Calculated properties

crystal; case; functional; remark; C 1s binding energy (referenced to the vacuum level of the adsorbate-free surface, calibrated to one measured line) [eV]
amorphous SiO₂ with 4.1 OH groups/nm²; "C atom (in a molecule with no bond to the surface; bonded to 2 H, C and S) of intact adsorbed HexSH, coverage 0.69 × 10¹⁴ cm⁻²"; HSE06 ΔSCF on r2SCAN+rVV10 geometries; "its lab check passed, but had no case like this; one small patch, and a learned potential made the glass; the surface is metastable, as it has a lower form"; 291.11